Calculated properties

epsilon-NbN in P63/mmc, at 1.5 GPa by HSE06 => density of states N(E) averaged over approximately E_F ± 0.2 eV 0.400 states/eV per atom
Si1 Ti2 in I4/mcm, no. 140 by HSE06 => density of states N(E) averaged over approximately E_F ± 0.2 eV 0.341 states/eV per atom, shear modulus (VRH average) 110.3 GPa, Hill Young's modulus E_H 268.3 GPa, C11 275.1 GPa, C12 110.9 GPa, C13 77.67 GPa
α′-Ag₃In, uniaxially strained by -1.2% along [110] by SCAN => density of states N(E) averaged over approximately E_F ± 0.2 eV 0.283 states/eV per atom, mean Fermi speed 12.81 10⁵ m/s
Al4 Co1 Nb2 in Cm, no. 8 by MS-PBEl => density of states N(E) averaged over approximately E_F ± 0.2 eV 0.406 states/eV per atom, spin polarization near the Fermi level -1.13 %, highest spin moment of any atom 1.418 μ_B
NaAg2GeSi in I4mm by PBEsol+SOC => density of states N(E) averaged over approximately E_F ± 0.2 eV 0.415 states/eV per atom
AuSe2Br6 in P-1, at 3 GPa by LDA => density of states N(E) averaged over approximately E_F ± 0.2 eV 0.311 states/eV per atom
Ag9 Zn1 in Pmmm, no. 47 by rev-vdW-DF2 (remark: doubtful: the k-mesh, or the interpolation on it, may be too coarse) => density of states N(E) averaged over approximately E_F ± 0.2 eV 0.280 states/eV per atom
niccolite (nickel arsenide) by r2SCAN+SOC => density of states N(E) averaged over approximately E_F ± 0.2 eV 0.497 states/eV per atom, mean Fermi speed 6.003 10⁵ m/s
As1 Ba1 Cu1 F1 in P4/nmm, no. 129 by PBEsol => density of states N(E) averaged over approximately E_F ± 0.2 eV 0.342 states/eV per atom, shear modulus (VRH average) 30.70 GPa, Hill Young's modulus E_H 79.34 GPa, C11 124.1 GPa, C12 27.96 GPa, C13 48.68 GPa
Cu1 Pt1 in Cmmm, no. 65 by vdW-DF3-opt1 => density of states N(E) averaged over approximately E_F ± 0.2 eV 0.679 states/eV per atom
Co4 Cu3 in I4/mmm, no. 139, in the Co₄Pt₃ lattice by PBEsol => density of states N(E) averaged over approximately E_F ± 0.2 eV 0.877 states/eV per atom, spin polarization near the Fermi level -60.16 %, shear modulus (VRH average) 48.87 GPa, Hill Young's modulus E_H 122.4 GPa, C11 150.3 GPa, C12 27.44 GPa
Al6 Cu1 Ir1 Pt1 in P4mm, no. 99 by LDA => density of states N(E) averaged over approximately E_F ± 0.2 eV 0.433 states/eV per atom
Ag3 Ir1 Ta4 in Pmmm, no. 47 by r2SCAN => density of states N(E) averaged over approximately E_F ± 0.2 eV 0.691 states/eV per atom
Ca2MgHg4Ga3 in P-4m2 by LDA => density of states N(E) averaged over approximately E_F ± 0.2 eV 0.395 states/eV per atom
Bi2 Cd1 Sn1 in Fm3̄m, no. 225 by PBEsol => density of states N(E) averaged over approximately E_F ± 0.2 eV 0.578 states/eV per atom, mean Fermi speed 8.672 10⁵ m/s
InAlTe3 in Pm-3m by LAK (remark: doubtful) => density of states N(E) averaged over approximately E_F ± 0.2 eV 0.610 states/eV per atom
BaNbS3 in Pm-3m, +1% biaxial strain in the (001) plane by MS-PBEl => density of states N(E) averaged over approximately E_F ± 0.2 eV 0.289 states/eV per atom, energy difference ΔE with respect to the unstrained lattice 1.889 meV per atom, ⟨σ_∥⟩ (tension positive) 1.484 GPa
Ge3 Nb2 Si3 Ta1 in C2, no. 5 by HSE06 => density of states N(E) averaged over approximately E_F ± 0.2 eV 0.312 states/eV per atom
Zr3NiGa2Al3 in P-62m by vdW-DF-cx => density of states N(E) averaged over approximately E_F ± 0.2 eV 0.746 states/eV per atom
Hf2 Se3 Te3 Zr1 in P3m1, no. 156 by rev-vdW-DF2 => density of states N(E) averaged over approximately E_F ± 0.2 eV 0.255 states/eV per atom
AlB3Sb4 in R3m by PBEsol => density of states N(E) averaged over approximately E_F ± 0.2 eV 0.150 states/eV per atom
Au2 Cu1 in Cmcm, no. 63, +1% biaxial strain parallel to (001) by PBEsol => density of states N(E) averaged over approximately E_F ± 0.2 eV 0.283 states/eV per atom, energy difference ΔE with respect to the unstrained lattice 1.257 meV per atom, ⟨σ_∥⟩ (tension positive) 1.341 GPa
Tl5Sn3 in P4/mmm by optB88-vdW => density of states N(E) averaged over approximately E_F ± 0.2 eV 0.516 states/eV per atom
FeNiSb in P-62m by PBEsol (remark: not the ground state) => density of states N(E) averaged over approximately E_F ± 0.2 eV 0.889 states/eV per atom, spin polarization near the Fermi level -59.45 %, highest spin moment of any atom 2.154 μ_B, magnetocrystalline anisotropy energy (MAE, easy axis positive) -0.156 meV per atom, MCA energy density (+ easy axis, − easy plane) -1.724 MJ/m³, element-resolved orbital moment for the most magnetic element 0.089 μ_B